LDA predicts that a (010) slab of WSb₂S (space group C2/m, No. 12) (t_film = 4.8 Å) has a computed band gap of 0.35 eV.